Within PBEsol, a sheet of HfSSe is found to have an ionization potential of 5.7 eV.
Within PBE+D3, an isolated sheet of GeC (germanium carbide) is found to have an ionization potential of 4.5 eV.
Within LDA, an isolated sheet of B$_{2}$InN$_{3}$ (uniaxially strained in-plane by +3%, normal to a shortest lattice vector, remaining dimensions unchanged) is found to have an ionization potential of 5.5 eV.
Within HSEsol, an isolated sheet of BiInSTe$_{2}$ (remark: doubtful) is found to have an ionization potential of 5.9 eV.
Within HSE03, an isolated sheet of SSeSn$_{2}$ is found to have an ionization potential of 4.7 eV.
Within PBEsol, an isolated sheet of BiInSnTe$_{4}$ (remark: doubtful) is found to have an ionization potential of 4.8 eV.
Within PBE, a sheet of CdSe (remark: doubtful) is found to have an ionization potential of 6.0 eV.
An isolated sheet of SnI$_{2}$ (stannous iodide) (fixed GeI$_{2}$ cell) was studied in PBE, where its ionization potential equals 5.6 eV.
Within HSE06, an isolated sheet of Hf$_{2}$S$_{5}$SeTi is found to have an ionization potential of 6.4 eV.
Within PBE+rVV10L, an isolated sheet of SSe$_{3}$Ti$_{2}$ is found to have an ionization potential of 6.1 eV.
Within r2SCAN, an isolated sheet of MoO$_{6}$W (both in-plane lattice constants changed by +1%) (remark: doubtful) is found to have an ionization potential of 8.9 eV.
An isolated sheet of ZrS$_{2}$ (zirconium disulphide) (uniaxially strained in-plane by +4.8%, normal to a shortest lattice vector, remaining dimensions unchanged) was studied in LDA, where its ionization potential equals 6.4 eV.